Simulation summary

r2SCAN+rVV10 predicts that nickel adatom on a free-standing trigonal-prismatic (2H) MoS2 monolayer (remark: not checked against measurements) has a binding energy of the free neutral atom to the sheet (positive if bound) of 3.28 eV.

r2SCAN+rVV10 gives an adatom of Ta on free-standing monolayer 2H-WSe2 (remark: the same atoms are lower as another defect; not checked against measurements) a binding energy of the free neutral atom to the sheet (positive if bound) of 2.68 eV.